[r²SCAN] La₃Fe₂Cu₂Si₄ (Immm, no. 71): density of states within about 0.4 eV of the Fermi level = 0.635 states/eV per atom
[r²SCAN] CrRh2Ni5 (Pbam): density of states within about 0.4 eV of the Fermi level = 1.413 states/eV per atom
[r²SCAN] Hf₃ZrC₂N₂ (P4mm, no. 99), neutral Hf vacancy defect (VHf) (site 3 of 3), 32-atom cell: density of states within about 0.4 eV of the Fermi level = 0.161 states/eV per atom
[DFT-LDA] Ti₈C₅ (R3̄m, no. 166), Ir at the Ti position (IrTi) (3-fold site), 1 in 16: density of states within about 0.4 eV of the Fermi level = 0.519 states/eV per atom
[GGA-PBEsol] YCoSn (Pnma): density of states within about 0.4 eV of the Fermi level = 0.767 states/eV per atom
[OFR2] HfZrCTe (P3̄m1, no. 164): density of states within about 0.4 eV of the Fermi level = 0.264 states/eV per atom
[GGA-PBEsol] Al₅AsTe₄ (Immm, no. 71): density of states within about 0.4 eV of the Fermi level = 0.334 states/eV per atom, shear modulus (Hill average) = 30.95 GPa, Young's modulus (Hill average) = 80.04 GPa, highest zone-centre vibration of the computed cell = 257.9 cm⁻¹, Poisson's ratio (Hill average) = 0.293, longitudinal speed of sound in a polycrystal = 4.497 km/s
[vdW-DF3-opt1] Au₄Cu (I4/mmm, no. 139) (remark: doubtful): density of states within about 0.4 eV of the Fermi level = 0.265 states/eV per atom
[r2SCAN+D3(BJ)+SOC] Mg₂Ag₃In (Cmmm, no. 65), Ga at the In position (GaIn), 25% Ga: density of states within about 0.4 eV of the Fermi level = 0.244 states/eV per atom
[GGA-PBEsol] Zr₆CoSi₂ (P31m, no. 157), neutral O interstitial defect (Oᵢ), 27-atom cell: density of states within about 0.4 eV of the Fermi level = 0.901 states/eV per atom
[r²SCAN] WAl₅ (P6₃22, no. 182), Hf at the W position (HfW), 1 in 6: density of states within about 0.4 eV of the Fermi level = 0.227 states/eV per atom
[r2SCAN+rVV10] LaAl₃Ge₂ (P6₃/mmc, no. 194), neutral Al antisite on the La site (AlLa), 48-atom cell: density of states within about 0.4 eV of the Fermi level = 0.390 states/eV per atom
[SG4] Ti5Ru4Al (P4/mmm), neutral H interstitial, 40-atom cell: density of states within about 0.4 eV of the Fermi level = 0.536 states/eV per atom
[r²SCAN] Ta₂NbCr₅N₄ (P4mm, no. 99) (remark: doubtful): density of states within about 0.4 eV of the Fermi level = 0.303 states/eV per atom, spin polarisation near the Fermi level = -9.25 %, largest spin moment on one atom = 2.644 μB
[r2SCAN+rVV10] Si₄C (Imm2, no. 44), neutral Si vacancy defect (VSi) (site 3 of 5), 30-atom cell: density of states within about 0.4 eV of the Fermi level = 0.070 states/eV per atom
[r2SCAN+SOC] CaCuBi (P4/nmm, no. 129), Sb at the Bi position (SbBi), 1 in 8: density of states within about 0.4 eV of the Fermi level = 0.132 states/eV per atom